Compound, Space group, Method, Result
orthorhombic CsHg₂, "Imma, no. 74", r²SCAN, mean Bader effective charge QB of Cs 0.71 e; mean Bader effective charge QB of Hg -0.35 e
monoclinic Li₃NaO₆TeZn, "C2, no. 5", r²SCAN, "electron density-of-states effective mass 0.51 m0; conduction band effective density of states Nc at 300 K 9.2e+18 cm⁻³; gap to the next-higher conduction band 3.50 eV; mh* 6.0 m0; m*_DOS,h 12 m0; effective density of states in the valence band at 300 K 1e+21 cm⁻³"